Relaxed structures from a DFT study of C substituting for Si at the coincidence interface of Si-terminated CoSi2(111) with bcc Ta(110)

They can include metastable forms and reference structures, such as a clean host or a free molecule. Learned potentials proposed many of the starting structures, and made any amorphous part.

A slab (CCo40Si79Ta64), relaxed in r2SCAN with the first 46 atoms held:
184
Lattice="-7.5171 6.51 0 -11.2757 -6.51 0 0 0 32.52" pbc="T T F"
Ta -9.664 -2.753 13.342
Ta -4.026 0.502 13.342
Ta -9.884 -5.532 13.446
Ta -7.089 -3.872 13.446
Ta -4.246 -2.277 13.446
Ta -1.451 -0.617 13.446
Ta -12.078 1.443 13.362
Ta -6.44 4.698 13.362
Ta -12.563 -4.245 13.474
Ta -12.2 -1.425 13.501
Ta -6.924 -0.99 13.474
Ta -14.822 -0.315 13.495
Ta -9.559 0.113 13.534
Ta -6.562 1.83 13.501
Ta -9.183 2.94 13.495
Ta -3.922 3.368 13.534
Si -11.538 -5.493 15.456
Si -13.61 -2.161 15.462
Si -5.9 -2.238 15.456
Si -7.972 1.094 15.462
Si -15.421 1.192 15.481
Si -9.783 4.447 15.481
Si -9.727 -1.806 15.61
Si -11.273 0.977 15.641
Si -4.089 1.449 15.61
Si -5.635 4.232 15.641
Co -11.519 -3.186 15.871
Co -13.409 0.112 15.93
Co -5.881 0.069 15.871
Co -7.771 3.367 15.93
Co -7.893 -3.146 15.977
Co -2.255 0.109 15.977
Co -17.198 -0.037 16.06
Co -11.56 3.218 16.06
Co -9.548 0.086 16.647
Co -3.91 3.341 16.647
Si -13.279 -4.304 16.847
Si -7.641 -1.049 16.847
Si -9.732 -4.263 16.88
Si -4.094 -1.008 16.88
Si -13.495 2.228 16.899
Si -7.856 5.483 16.899
Si -11.634 -1.023 17.003
Si -15.302 -0.924 17.036
Si -5.996 2.232 17.003
Si -9.663 2.331 17.036
Ta -11.328 -6.34 6.5
Ta -8.504 -4.713 6.5
Ta -11.089 -3.485 6.502
Ta -5.691 -3.085 6.5
Ta -13.674 -2.271 6.511
Ta -8.273 -1.862 6.5
Ta -2.866 -1.458 6.5
Ta -16.259 -1.054 6.504
Ta -10.856 -0.642 6.509
Ta -5.451 -0.23 6.502
Ta -13.435 0.574 6.503
Ta -8.036 0.984 6.51
Ta -2.635 1.393 6.5
Ta -10.621 2.202 6.504
Ta -5.218 2.613 6.509
Ta -7.797 3.829 6.503
Ta -9.916 -5.527 8.751
Ta -12.503 -4.304 8.758
Ta -7.096 -3.9 8.752
Ta -15.084 -3.084 8.772
Ta -9.684 -2.675 8.755
Ta -4.278 -2.272 8.751
Ta -12.268 -1.459 8.771
Ta -6.865 -1.049 8.758
Ta -1.458 -0.645 8.752
Ta -14.851 -0.242 8.763
Ta -9.447 0.171 8.772
Ta -4.046 0.581 8.755
Ta -12.029 1.385 8.759
Ta -6.63 1.796 8.771
Ta -9.213 3.013 8.763
Ta -6.391 4.64 8.759
Ta -11.319 -6.34 11.081
Ta -8.505 -4.711 11.08
Ta -11.114 -3.496 11.081
Ta -5.681 -3.085 11.081
Ta -13.685 -2.274 11.136
Ta -8.262 -1.864 11.09
Ta -2.867 -1.456 11.08
Ta -16.25 -1.046 11.1
Ta -10.862 -0.646 11.105
Ta -5.476 -0.242 11.08
Ta -13.452 0.56 11.088
Ta -8.047 0.981 11.135
Ta -2.625 1.391 11.09
Ta -10.612 2.209 11.1
Ta -5.225 2.608 11.105
Ta -7.814 3.815 11.087
Si -11.634 -3.125 18.396
Si -7.908 -3.131 18.379
Si -17.289 0.112 18.43
Si -13.531 0.148 18.447
Si -5.995 0.124 18.394
Si -2.266 0.122 18.381
Si -11.652 3.369 18.426
Si -7.89 3.397 18.438
Si -9.889 0.181 18.775
Si -4.24 3.442 18.776
Co -13.561 -4.175 19.088
Co -9.792 -4.213 19.146
Co -4.15 -0.964 19.146
Co -7.932 -0.924 19.079
Co -13.562 2.328 19.175
Co -7.922 5.566 19.171
Co -11.731 -0.983 19.265
Co -15.418 -0.886 19.302
Co -6.083 2.272 19.252
Co -9.782 2.366 19.294
Si -11.682 -5.284 19.946
Si -9.794 -2.064 19.982
Si -6.048 -2.013 19.969
Si -7.922 1.214 20.033
Si -4.145 1.187 19.972
Si -15.434 1.277 20.001
Si -11.724 1.253 20.036
Si -9.794 4.52 20.01
Si -6.075 4.501 20.039
Si -13.565 -2.039 20.068
Si -13.546 -4.207 21.472
Si -9.797 -4.194 21.492
Si -4.144 -0.954 21.481
Si -7.934 -0.946 21.457
Si -6.056 2.286 21.544
Si -13.574 2.353 21.526
Si -7.917 5.563 21.511
Si -11.72 -0.958 21.572
Si -15.449 -0.936 21.595
Si -9.819 2.302 21.58
Co -11.677 -5.276 22.242
Co -13.591 -2.065 22.349
Co -9.795 -2.026 22.269
Co -6.054 -1.956 22.284
Co -11.716 1.231 22.316
Co -7.944 1.19 22.299
Co -4.137 1.212 22.251
Co -15.443 1.251 22.294
Co -9.793 4.473 22.316
Co -6.054 4.453 22.331
Si -2.241 0.124 23.033
Si -11.672 -3.121 23.076
Si -7.928 -3.1 23.064
Si -13.584 0.132 23.091
Si -9.858 0.12 23.073
Si -17.324 0.158 23.052
Si -6.034 0.212 23.12
Si -11.702 3.41 23.06
Si -7.936 3.375 23.083
Si -4.176 3.368 23.095
Si -8.055 1.175 24.504
Si -4.027 1.174 24.478
Si -11.666 -5.301 24.57
Si -13.622 -2.103 24.648
Si -9.809 -2.021 24.59
Si -6.057 -1.977 24.559
Si -11.721 1.248 24.624
Si -15.449 1.257 24.606
Si -9.758 4.426 24.637
Si -6.055 4.478 24.6
Co -17.31 0.112 25.337
Co -2.261 0.084 25.328
Co -11.678 -3.126 25.354
Co -7.881 -3.035 25.351
Co -13.598 0.09 25.375
Co -9.829 0.149 25.382
Co -7.805 3.214 25.429
Co -4.322 3.196 25.446
Co -11.744 3.483 25.35
Co -6.036 0.923 25.509
C -6.062 2.815 25.751
Si -13.521 -4.23 26.027
Si -9.773 -4.196 25.998
Si -15.453 -1.019 26.029
Si -11.701 -0.96 26.019
Si -7.867 -0.863 26.019
Si -4.268 -0.835 25.977
Si -13.576 2.273 26.001
Si -9.906 2.341 26.034
Si -7.912 5.519 26.028

A slab (CCo40Si79Ta64), relaxed in r2SCAN with the first 46 atoms held:
184
Lattice="-7.5171 6.51 0 -11.2757 -6.51 0 0 0 32.52" pbc="T T F"
Ta -9.664 -2.753 13.342
Ta -4.026 0.502 13.342
Ta -9.884 -5.532 13.446
Ta -7.089 -3.872 13.446
Ta -4.246 -2.277 13.446
Ta -1.451 -0.617 13.446
Ta -12.078 1.443 13.362
Ta -6.44 4.698 13.362
Ta -12.563 -4.245 13.474
Ta -12.2 -1.425 13.501
Ta -6.924 -0.99 13.474
Ta -14.822 -0.315 13.495
Ta -9.559 0.113 13.534
Ta -6.562 1.83 13.501
Ta -9.183 2.94 13.495
Ta -3.922 3.368 13.534
Si -11.538 -5.493 15.456
Si -13.61 -2.161 15.462
Si -5.9 -2.238 15.456
Si -7.972 1.094 15.462
Si -15.421 1.192 15.481
Si -9.783 4.447 15.481
Si -9.727 -1.806 15.61
Si -11.273 0.977 15.641
Si -4.089 1.449 15.61
Si -5.635 4.232 15.641
Co -11.519 -3.186 15.871
Co -13.409 0.112 15.93
Co -5.881 0.069 15.871
Co -7.771 3.367 15.93
Co -7.893 -3.146 15.977
Co -2.255 0.109 15.977
Co -17.198 -0.037 16.06
Co -11.56 3.218 16.06
Co -9.548 0.086 16.647
Co -3.91 3.341 16.647
Si -13.279 -4.304 16.847
Si -7.641 -1.049 16.847
Si -9.732 -4.263 16.88
Si -4.094 -1.008 16.88
Si -13.495 2.228 16.899
Si -7.856 5.483 16.899
Si -11.634 -1.023 17.003
Si -15.302 -0.924 17.036
Si -5.996 2.232 17.003
Si -9.663 2.331 17.036
Ta -11.328 -6.34 6.5
Ta -8.504 -4.713 6.5
Ta -11.089 -3.485 6.502
Ta -5.691 -3.085 6.501
Ta -13.674 -2.271 6.511
Ta -8.273 -1.862 6.5
Ta -2.867 -1.458 6.501
Ta -16.259 -1.053 6.504
Ta -10.856 -0.642 6.509
Ta -5.451 -0.23 6.503
Ta -13.435 0.574 6.503
Ta -8.037 0.984 6.511
Ta -2.635 1.393 6.5
Ta -10.622 2.201 6.504
Ta -5.218 2.613 6.51
Ta -7.798 3.829 6.503
Ta -9.916 -5.527 8.751
Ta -12.503 -4.304 8.758
Ta -7.096 -3.9 8.753
Ta -15.085 -3.084 8.772
Ta -9.684 -2.675 8.755
Ta -4.278 -2.272 8.752
Ta -12.268 -1.459 8.771
Ta -6.865 -1.049 8.759
Ta -1.458 -0.645 8.753
Ta -14.851 -0.242 8.763
Ta -9.447 0.171 8.772
Ta -4.047 0.581 8.755
Ta -12.029 1.386 8.759
Ta -6.63 1.796 8.771
Ta -9.213 3.013 8.764
Ta -6.391 4.64 8.759
Ta -11.319 -6.34 11.082
Ta -8.505 -4.711 11.08
Ta -11.114 -3.496 11.081
Ta -5.681 -3.085 11.081
Ta -13.685 -2.274 11.135
Ta -8.262 -1.864 11.09
Ta -2.867 -1.456 11.081
Ta -16.25 -1.046 11.101
Ta -10.863 -0.647 11.106
Ta -5.477 -0.241 11.081
Ta -13.451 0.56 11.087
Ta -8.047 0.98 11.135
Ta -2.625 1.391 11.09
Ta -10.612 2.209 11.1
Ta -5.225 2.609 11.105
Ta -7.814 3.815 11.088
Si -11.635 -3.128 18.391
Si -7.904 -3.123 18.386
Si -17.294 0.114 18.427
Si -13.53 0.131 18.437
Si -5.982 0.116 18.385
Si -2.262 0.119 18.372
Si -11.623 3.342 18.435
Si -7.885 3.39 18.427
Si -9.882 0.163 18.776
Si -4.265 3.419 18.771
Co -13.569 -4.177 19.07
Co -9.795 -4.21 19.145
Co -4.136 -0.977 19.138
Co -7.914 -0.906 19.129
Co -13.554 2.298 19.155
Co -7.923 5.562 19.162
Co -11.725 -0.99 19.256
Co -15.427 -0.901 19.291
Co -6.107 2.248 19.27
Co -9.743 2.33 19.336
Si -11.689 -5.282 19.941
Si -6.031 -2.05 19.913
Si -9.793 -2.071 19.987
Si -13.569 -2.047 20.034
Si -11.713 1.239 20.034
Si -4.141 1.18 19.951
Si -15.438 1.266 19.977
Si -9.78 4.505 20.005
Si -6.083 4.5 20.031
Si -7.907 1.211 20.173
Si -13.552 -4.188 21.456
Si -9.821 -4.198 21.49
Si -11.718 -0.956 21.549
Si -7.93 -0.97 21.496
Si -4.115 -0.988 21.457
Si -13.569 2.273 21.501
Si -6.056 2.298 21.549
Si -7.941 5.585 21.487
Si -15.467 -0.956 21.581
Si -9.773 2.279 21.619
Co -11.706 -5.278 22.244
Co -6.044 -2.064 22.189
Co -4.125 1.225 22.222
Co -13.583 -2.043 22.305
Co -9.812 -2.014 22.279
Co -15.465 1.222 22.267
Co -11.665 1.222 22.323
Co -9.785 4.469 22.318
Co -6.08 4.469 22.31
Co -7.853 1.168 22.643
Si -5.898 0.047 22.85
Si -7.945 -3.135 23.02
Si -17.354 0.15 23.049
Si -2.298 0.132 23.047
Si -7.93 3.435 23.024
Si -11.704 -3.118 23.063
Si -13.587 0.14 23.069
Si -9.84 0.102 23.104
Si -11.711 3.413 23.072
Si -4.176 3.396 23.071
C -8.262 0.631 24.427
Si -6.171 -1.991 24.494
Si -4.221 1.253 24.52
Si -11.767 -5.279 24.558
Si -13.608 -2.03 24.594
Si -9.902 -2.021 24.59
Si -15.526 1.196 24.579
Si -11.761 1.28 24.615
Si -9.781 4.344 24.636
Si -6.158 4.414 24.603
Co -6.45 0.36 24.99
Co -8.084 2.384 25.024
Co -8.012 -3.134 25.302
Co -17.415 0.061 25.341
Co -2.418 0.062 25.334
Co -13.605 0.154 25.347
Co -11.736 -3.108 25.354
Co -9.801 0.281 25.398
Co -4.23 3.4 25.369
Co -11.837 3.523 25.381
Si -4.469 -0.795 25.844
Si -8.022 -1.02 25.938
Si -9.874 -4.256 25.981
Si -13.618 -4.232 25.996
Si -15.462 -0.932 25.985
Si -11.711 -0.913 26.021
Si -13.659 2.314 25.969
Si -6.023 2.326 25.979
Si -8.026 5.716 26.037
Si -10.119 2.379 26.15

A slab (CCo40Si79Ta64), relaxed in r2SCAN with the first 46 atoms held:
184
Lattice="-7.5171 6.51 0 -11.2757 -6.51 0 0 0 32.52" pbc="T T F"
Ta -9.664 -2.753 13.342
Ta -4.026 0.502 13.342
Ta -9.884 -5.532 13.446
Ta -7.089 -3.872 13.446
Ta -4.246 -2.277 13.446
Ta -1.451 -0.617 13.446
Ta -12.078 1.443 13.362
Ta -6.44 4.698 13.362
Ta -12.563 -4.245 13.474
Ta -12.2 -1.425 13.501
Ta -6.924 -0.99 13.474
Ta -14.822 -0.315 13.495
Ta -9.559 0.113 13.534
Ta -6.562 1.83 13.501
Ta -9.183 2.94 13.495
Ta -3.922 3.368 13.534
Si -11.538 -5.493 15.456
Si -13.61 -2.161 15.462
Si -5.9 -2.238 15.456
Si -7.972 1.094 15.462
Si -15.421 1.192 15.481
Si -9.783 4.447 15.481
Si -9.727 -1.806 15.61
Si -11.273 0.977 15.641
Si -4.089 1.449 15.61
Si -5.635 4.232 15.641
Co -11.519 -3.186 15.871
Co -13.409 0.112 15.93
Co -5.881 0.069 15.871
Co -7.771 3.367 15.93
Co -7.893 -3.146 15.977
Co -2.255 0.109 15.977
Co -17.198 -0.037 16.06
Co -11.56 3.218 16.06
Co -9.548 0.086 16.647
Co -3.91 3.341 16.647
Si -13.279 -4.304 16.847
Si -7.641 -1.049 16.847
Si -9.732 -4.263 16.88
Si -4.094 -1.008 16.88
Si -13.495 2.228 16.899
Si -7.856 5.483 16.899
Si -11.634 -1.023 17.003
Si -15.302 -0.924 17.036
Si -5.996 2.232 17.003
Si -9.663 2.331 17.036
Ta -11.329 -6.34 6.5
Ta -8.504 -4.713 6.501
Ta -11.089 -3.485 6.503
Ta -5.691 -3.085 6.501
Ta -13.674 -2.27 6.511
Ta -8.274 -1.862 6.5
Ta -2.866 -1.458 6.501
Ta -16.259 -1.053 6.504
Ta -10.856 -0.642 6.51
Ta -5.451 -0.23 6.503
Ta -13.435 0.574 6.503
Ta -8.037 0.985 6.511
Ta -2.636 1.393 6.5
Ta -10.622 2.201 6.504
Ta -5.218 2.613 6.51
Ta -7.798 3.829 6.503
Ta -9.916 -5.527 8.751
Ta -12.503 -4.304 8.758
Ta -7.096 -3.899 8.753
Ta -15.085 -3.084 8.772
Ta -9.684 -2.674 8.755
Ta -4.278 -2.272 8.752
Ta -12.268 -1.458 8.771
Ta -6.865 -1.049 8.759
Ta -1.458 -0.644 8.753
Ta -14.851 -0.241 8.763
Ta -9.447 0.171 8.773
Ta -4.047 0.581 8.756
Ta -12.029 1.386 8.759
Ta -6.63 1.796 8.771
Ta -9.213 3.013 8.764
Ta -6.391 4.641 8.759
Ta -11.319 -6.339 11.082
Ta -8.505 -4.711 11.08
Ta -11.115 -3.496 11.081
Ta -5.681 -3.085 11.082
Ta -13.685 -2.274 11.135
Ta -8.262 -1.864 11.09
Ta -2.867 -1.455 11.081
Ta -16.25 -1.046 11.101
Ta -10.863 -0.646 11.107
Ta -5.477 -0.241 11.081
Ta -13.452 0.56 11.088
Ta -8.047 0.981 11.136
Ta -2.625 1.391 11.09
Ta -10.612 2.209 11.101
Ta -5.225 2.609 11.105
Ta -7.814 3.815 11.089
Si -11.642 -3.124 18.391
Si -7.911 -3.124 18.384
Si -17.3 0.116 18.426
Si -13.537 0.137 18.439
Si -5.991 0.119 18.385
Si -2.27 0.123 18.373
Si -11.629 3.347 18.434
Si -7.891 3.396 18.43
Si -9.89 0.179 18.776
Si -4.28 3.421 18.771
Co -13.579 -4.17 19.067
Co -9.8 -4.208 19.144
Co -4.146 -0.973 19.136
Co -7.929 -0.902 19.109
Co -13.561 2.307 19.159
Co -7.931 5.568 19.162
Co -11.729 -0.982 19.251
Co -15.434 -0.898 19.287
Co -6.122 2.247 19.284
Co -9.75 2.34 19.339
Si -11.697 -5.277 19.939
Si -6.042 -2.037 19.913
Si -4.143 1.184 19.944
Si -9.799 -2.069 19.973
Si -13.577 -2.039 20.028
Si -11.723 1.249 20.031
Si -15.443 1.266 19.983
Si -9.787 4.515 20.003
Si -6.091 4.508 20.034
Si -7.922 1.21 20.176
Si -13.557 -4.174 21.456
Si -9.823 -4.192 21.489
Si -7.939 -0.962 21.472
Si -4.126 -0.975 21.454
Si -11.73 -0.948 21.535
Si -13.58 2.287 21.506
Si -7.949 5.593 21.498
Si -15.476 -0.941 21.579
Si -9.775 2.31 21.62
Si -6.068 2.308 21.566
Co -11.71 -5.264 22.241
Co -6.06 -2.047 22.194
Co -4.133 1.232 22.21
Co -13.585 -2.024 22.3
Co -9.821 -2.012 22.263
Co -15.473 1.234 22.277
Co -11.684 1.224 22.318
Co -9.801 4.472 22.317
Co -6.094 4.474 22.311
Co -7.88 1.158 22.65
Si -5.904 0.068 22.854
Si -7.954 -3.12 23.035
Si -9.873 0.107 23.002
Si -2.297 0.159 23.042
Si -4.185 3.403 23.049
Si -11.704 -3.113 23.054
Si -17.366 0.16 23.061
Si -13.589 0.162 23.064
Si -11.728 3.411 23.067
Si -7.936 3.429 23.106
C -7.612 1.786 24.433
Si -6.157 -1.971 24.509
Si -4.261 1.284 24.514
Si -11.744 -5.249 24.573
Si -13.609 -1.992 24.58
Si -9.839 -1.917 24.562
Si -15.487 1.235 24.581
Si -11.583 1.293 24.641
Si -9.894 4.546 24.609
Si -6.126 4.522 24.61
Co -6.468 0.361 24.989
Co -9.064 0.766 25.014
Co -8.03 -3.075 25.332
Co -11.663 -3.039 25.349
Co -13.527 0.225 25.349
Co -2.411 0.21 25.32
Co -4.21 3.443 25.334
Co -17.385 0.14 25.352
Co -8.062 3.305 25.389
Co -11.836 3.51 25.367
Si -4.387 -0.8 25.872
Si -13.68 2.382 25.945
Si -6.05 2.391 25.942
Si -9.851 -4.228 25.988
Si -13.573 -4.125 25.973
Si -11.823 -0.962 26.03
Si -7.981 -0.988 25.97
Si -15.439 -0.88 25.988
Si -8.019 5.592 26.006
Si -10.031 2.557 26.156
